Q: What does DFT-LDA give for a (010) slab of CrAs (about 7 Å thick, with Sb for the outermost As)?
A: The N(E) within ~0.2 eV of EF is 0.798 states/eV per atom, the spin polarization ratio near the Fermi energy is 35.71 % and the largest atomic spin magnetic moment is 2.710 μ_B.

Q: What does r²SCAN+rVV10 give for the (110) surface of GdC2 (I4/mmm) (10.4 Å film) (remark: not the ground state)?
A: The N(E) within ~0.2 eV of EF is 0.296 states/eV per atom, the spin polarization ratio near the Fermi energy is -10.56 % and the largest atomic spin magnetic moment is 6.772 μ_B.